Simulation summary

Calculations on Si out-diffusion at the Al-terminated γ-TiAl(110) surface (indices of the four-atom cell, 1.5 Si atoms/nm², from its most stable site up to 2.15 Å deep to that on the surface) with RPBE on rescaled rev-vdW-DF2 geometries (remark: not checked against measurements; a whole plane shifted sideways, so it may depend on the slab's size; metastable, as a structure with a displaced host atom lies over 1 eV lower; a lower route may have been missed; the saddle leads to a state with a displaced host atom; not the effective barrier, as the route passes a lower minimum that would trap the atom) yield a transition-state energy relative to the initial state, excluding zero-point energy of 0.02 eV.
With RPBE on rescaled rev-vdW-DF2 geometries, we obtain for inward diffusion of P at the Si-terminated IrSi(011) surface (axes b < a < c, 1.3 P atoms/nm², from its most stable site up to 2.15 Å deep to that 2.15 to 4.3 Å deep) (remark: not checked against measurements; a host atom moved far off its site; metastable, as a structure with a displaced host atom lies over 1 eV lower; a whole plane shifted sideways, so it may depend on the slab's size; the saddle leads to a state with a displaced host atom; not the effective barrier, as the route passes a lower minimum that would trap the atom) a transition-state energy relative to the initial state, excluding zero-point energy of 1.44 eV.
Calculations on nitrogen ingress at the (100) face of copper (θ_N = 5.1 nm⁻² (3 atoms/cell), least-bound atom, IS: lowest subsurface minimum at depth ≤ 2.15 Å, FS: lowest minimum at depth 2.15–4.3 Å, rest of the adlayer still adsorbed) with RPBE on rescaled rev-vdW-DF2 geometries (remark: not checked against measurements; not the effective barrier, as the route passes a lower minimum that would trap the atom) yield a transition-state energy relative to the initial state, excluding zero-point energy of 1.19 eV.
With rev-vdW-DF2, we obtain for diffusion of subsurface S toward the Si-terminated CoSi2(111) surface (S coverage 2.0 nm⁻², lowest-energy subsurface site (depth ≤ 2.58 Å) → lowest-energy adsorption site) (remark: not checked against measurements; the thin clean slab is slightly more stable with its upper planes slid; metastable, as a structure with a displaced host atom lies over 1 eV lower; a lower route may have been missed; the saddle leads to a state with a displaced host atom; not the effective barrier, as the route passes a lower minimum that would trap the atom) a transition-state energy relative to the initial state, excluding zero-point energy of 0.08 eV.
Calculations on diffusion of subsurface C toward the Si-terminated Mo3Si(110) surface (1.5 × 10¹⁴ C atoms/cm², migration from the most favorable site 2.15–4.3 Å deep to the most favorable one no deeper than 2.15 Å) with BEEF-vdW on rescaled rev-vdW-DF2 geometries (remark: not checked against measurements; not the effective barrier, as the route passes a lower minimum that would trap the atom) yield a transition-state energy relative to the initial state, excluding zero-point energy of 0.32 eV.
With BEEF-vdW on rescaled rev-vdW-DF2 geometries, we obtain for outward diffusion of P at the Ru(10-11) surface (1.5 P atoms/nm², from its most stable site 2.15 to 4.3 Å deep to that on the surface) (remark: not checked against measurements; metastable, as a structure with a displaced host atom lies over 1 eV lower; the saddle leads to a state with a displaced host atom; not the effective barrier, as the route passes a lower minimum that would trap the atom) a transition-state energy relative to the initial state, excluding zero-point energy of 0.10 eV.
Calculations on inward diffusion of F at the Ru/Si-terminated CsCl-type RuSi(110) surface (the most weakly bound atom of an adsorbed layer of 9.6 F atoms/nm² (7 per cell), with the others left on the surface, from its most stable site up to 2.15 Å deep to that 2.15 to 4.3 Å deep) with r2SCAN+rVV10 on rescaled rev-vdW-DF2 geometries (remark: not checked against measurements; a host atom moved far off its site; metastable, as a structure with a displaced host atom lies over 1 eV lower; the saddle leads to a state with a displaced host atom; not the effective barrier, as the route passes a lower minimum that would trap the atom) yield a transition-state energy relative to the initial state, excluding zero-point energy of 0.22 eV.
With rev-vdW-DF2, we obtain for outward diffusion of B at the Ni/Si-terminated NiSi(010) surface (axes b < a < c, 1.7 B atoms/nm², from its most stable site 2.15 to 4.3 Å deep to that up to 2.15 Å deep) (remark: not checked against measurements; the saddle leads to a state with a displaced host atom; not the effective barrier, as the route passes a lower minimum that would trap the atom) a transition-state energy relative to the initial state, excluding zero-point energy of 0.20 eV.